Simulation summary

Within r2SCAN, a Sb atom occupying a Si lattice site in tetragonal HfFeNiSi₂ (I-4m2) (1 of 10 replaced) is found to have an a-axis lattice constant of 3.738 Å, a c lattice constant of 9.800 Å, an average distance from the impurity site to the 5 nearest atoms of 2.438 Å and a relative change in volume per atom of 3.281 %.

A neutral Mg-on-Cu antisite in tetragonal Mg₇CuO₈ (P4/mmm) (64-atom simulation cell, with respect to the elemental phases) was studied in r2SCAN, where its formation enthalpy equals -4.46 eV.

Within PET-OMAD-S (machine-learned potential), a neutral Ga-on-Al antisite in rhombohedral GaAlSe₃ (R3c) (30-atom simulation cell, with respect to the elemental phases) is found to have a formation enthalpy of 1.00 eV.

Within LDA, the (10-11) surface of Ti2In2N (R-3m) (10.8 Å film) is found to have a work function φ of 3.23 eV.